glassy Ti–Ba–Nb–O (23.5 at.% Ti, 6.2 at.% Ba, 4.8 at.% Nb and 65.4 at.% O) by r2SCAN+rVV10 (remark: a learned potential made the glass) → mass density ρ_m 4.423 g/cm3, average cation coordination 6.20, bond length (mean) 2.174 Å, energy of formation -3.29 eV/atom
glassy Hf–La–O (20.5 at.% Hf, 15.4 at.% La and 64.1 at.% O) by r2SCAN+rVV10 (remark: a learned potential made the glass) → mass density ρ_m 7.984 g/cm3, modulus of elasticity 106 GPa, average cation coordination 6.64, bond length (mean) 2.293 Å, energy of formation -3.76 eV/atom
amorphous Al40Si40Ba20 oxide by r2SCAN+rVV10 (remark: a learned potential made the glass) → mass density ρ_m 3.277 g/cm3, modulus of elasticity 72.2 GPa, average cation coordination 4.83, bond length (mean) 2.078 Å, energy of formation -3.17 eV/atom
glassy Si–P–Al–O (21.3 at.% Si, 7.5 at.% P, 3.9 at.% Al and 67.3 at.% O) by r2SCAN+rVV10 (remark: a learned potential made the glass) → mass density ρ_m 2.340 g/cm3, modulus of elasticity 63.2 GPa, average cation coordination 4.04, bond length (mean) 1.616 Å, energy of formation -2.82 eV/atom
glassy SbTe (atomic ratio Sb:Te = 54:46) by r2SCAN+rVV10 (remark: a learned potential made the glass) → mass density ρ_m 5.961 g/cm3, modulus of elasticity 23.6 GPa, average number of nearest neighbors per atom 2.76, bond length (mean) 2.906 Å, energy of formation 0.0311 eV/atom
glassy GeTeS (atomic ratio Ge:Te:S = 38:46:16) by r2SCAN+rVV10 (remark: a learned potential made the glass) → mass density ρ_m 4.878 g/cm3, modulus of elasticity 22.6 GPa, average number of nearest neighbors per atom 2.78, bond length (mean) 2.560 Å, energy of formation -0.0174 eV/atom
glassy Al–Ti–Sr–O (25.8 at.% Al, 7.6 at.% Ti, 6.4 at.% Sr and 60.2 at.% O) by r2SCAN+rVV10 (remark: a learned potential made the glass) → mass density ρ_m 3.499 g/cm3, modulus of elasticity 117 GPa, average cation coordination 5.11, bond length (mean) 2.026 Å, energy of formation -3.29 eV/atom
glassy B–Al–Y–O (18 at.% B, 12.8 at.% Al, 9.2 at.% Y and 60 at.% O) by r2SCAN+rVV10 (remark: a learned potential made the glass) → mass density ρ_m 3.288 g/cm3, modulus of elasticity 86.8 GPa, average cation coordination 4.44, bond length (mean) 1.867 Å, energy of formation -3.08 eV/atom
glassy La–Ti–O (24.7 at.% La, 12.7 at.% Ti and 62.5 at.% O) by r2SCAN+rVV10 (remark: a learned potential made the glass) → mass density ρ_m 5.578 g/cm3, modulus of elasticity 89.4 GPa, average cation coordination 6.40, bond length (mean) 2.332 Å, energy of formation -3.64 eV/atom
amorphous Ga30Ge28Se42 by r2SCAN+rVV10 (remark: a learned potential made the glass) → mass density ρ_m 4.943 g/cm3, modulus of elasticity 49.0 GPa, average number of nearest neighbors per atom 3.46, bond length (mean) 2.472 Å, energy of formation -0.314 eV/atom
amorphous Zn77Ge23 oxide by r2SCAN+rVV10 (remark: a learned potential made the glass) → mass density ρ_m 5.264 g/cm3, modulus of elasticity 83.8 GPa, average cation coordination 4.24, bond length (mean) 1.936 Å, energy of formation -1.63 eV/atom
glassy GaGeSe (atomic ratio Ga:Ge:Se = 10:49:41) by r2SCAN+rVV10 (remark: a learned potential made the glass) → mass density ρ_m 4.922 g/cm3, modulus of elasticity 43.3 GPa, average number of nearest neighbors per atom 3.30, bond length (mean) 2.484 Å, energy of formation -0.140 eV/atom
glassy La–Hf–O (21.8 at.% La, 15.2 at.% Hf and 63 at.% O) by r2SCAN+rVV10 (remark: a learned potential made the glass) → mass density ρ_m 7.399 g/cm3, modulus of elasticity 92.8 GPa, average cation coordination 6.48, bond length (mean) 2.340 Å, energy of formation -3.74 eV/atom
glassy Zr–Al–Nb–O (19.7 at.% Zr, 11.1 at.% Al, 3.8 at.% Nb and 65.5 at.% O) by r2SCAN+rVV10 (remark: a learned potential made the glass) → mass density ρ_m 4.876 g/cm3, modulus of elasticity 141 GPa, average cation coordination 5.94, bond length (mean) 2.042 Å, energy of formation -3.43 eV/atom
amorphous Al53B35Ti12 oxide by r2SCAN+rVV10 (remark: a learned potential made the glass) → mass density ρ_m 2.875 g/cm3, modulus of elasticity 112 GPa, average cation coordination 4.19, bond length (mean) 1.720 Å, energy of formation -2.97 eV/atom
amorphous In53Zn40Ge7 oxide by r2SCAN+rVV10 (remark: a learned potential made the glass) → mass density ρ_m 6.338 g/cm3, modulus of elasticity 97.9 GPa, average cation coordination 5.03, bond length (mean) 2.078 Å, energy of formation -1.70 eV/atom
glassy InSiTeSe (atomic ratio In:Si:Te:Se = 14:29:38:19) by r2SCAN+rVV10 (remark: a learned potential made the glass) → mass density ρ_m 4.450 g/cm3, modulus of elasticity 21.3 GPa, average number of nearest neighbors per atom 2.77, bond length (mean) 2.541 Å, energy of formation -0.176 eV/atom
glassy In–Si–Ge–O (24.7 at.% In, 8.2 at.% Si, 4.5 at.% Ge and 62.5 at.% O) by r2SCAN+rVV10 (remark: a learned potential made the glass) → mass density ρ_m 5.566 g/cm3, modulus of elasticity 91.9 GPa, average cation coordination 5.11, bond length (mean) 2.028 Å, energy of formation -2.06 eV/atom
melt-quenched amorphous FeCoBP (atomic ratio Fe:Co:B:P = 65:5:13:17) by DFT-r2SCAN (remark: a learned potential made the glass) → mass density ρ_m 6.997 g/cm3, average number of nearest neighbors per atom 11.8, bond length (mean) 2.481 Å, energy of formation -0.0972 eV/atom
glassy GeSiTeSe (atomic ratio Ge:Si:Te:Se = 5:20:41.2:33.8) by a learned potential → ρ_mass 4.152 g/cm3, atom density 28.24 atoms/nm³, average number of nearest neighbors per atom 2.538
glassy Nb–Zr–O (15.4 at.% Nb, 15.4 at.% Zr and 69.2 at.% O) by r2SCAN+rVV10 (remark: a learned potential made the glass) → mass density ρ_m 4.972 g/cm3, modulus of elasticity 102 GPa, average cation coordination 6.20, bond length (mean) 2.066 Å, energy of formation -3.22 eV/atom
glassy Si–Al–B–O–N (26 at.% Si, 12 at.% Al, 2 at.% B, 33.6 at.% O and 26.4 at.% N) by r2SCAN+rVV10 (remark: a learned potential made the glass) → mass density ρ_m 2.828 g/cm3, modulus of elasticity 158 GPa, average cation coordination 4.04, bond length (mean) 1.729 Å, energy of formation -2.10 eV/atom
glassy GeSiAsTe (atomic ratio Ge:Si:As:Te = 11:11:30:48) by r2SCAN+rVV10 (remark: a learned potential made the glass) → mass density ρ_m 4.935 g/cm3, modulus of elasticity 20.7 GPa, average number of nearest neighbors per atom 2.77, bond length (mean) 2.570 Å, energy of formation 0.0606 eV/atom
glassy Si–Mg–Y–B–O (22.3 at.% Si, 11.3 at.% Mg, 2.3 at.% Y, 1.9 at.% B and 62.2 at.% O) by r2SCAN+rVV10 (remark: a learned potential made the glass) → mass density ρ_m 2.777 g/cm3, modulus of elasticity 79.3 GPa, average cation coordination 4.34, bond length (mean) 1.810 Å, energy of formation -3.00 eV/atom